PBE gives SmSbTe (space group P4/nmm) (+3% biaxial strain in the (110) plane) a strain perpendicular to the (110) plane of -0.878 %.
PBE gives tetragonal Mg<sub>2</sub>PdAg (space group No. 123) (+2.4% biaxial strain in the (110) plane) a strain perpendicular to the (110) plane of -2.010 %.
PBEsol predicts that rutile CrO2 (space group P42/mnm) (-0.8% biaxial strain in the (110) plane) has a strain perpendicular to the (110) plane of 0.346 %.
PBEsol gives tetragonal Na<sub>3</sub>CuO<sub>3</sub> (space group No. 136) (+1.5% biaxial strain in the (110) plane) a strain perpendicular to the (110) plane of -0.773 %.